Simulation summary

With r2SCAN, we obtain for V3Ni in Pm-3n, No. 223 a principal EFG component Vzz at the V site of 3.38 ×10²¹ V/m², a V quadrupolar asymmetry parameter ηQ of 0.01, a size of the V NMR quadrupolar coupling CQ of 4.25 MHz, a max. NQR freq. (V) of 0.910 MHz, a principal EFG component Vzz at the Ni site of 0.17 ×10²¹ V/m² and a Ni quadrupolar asymmetry parameter ηQ of 0.83.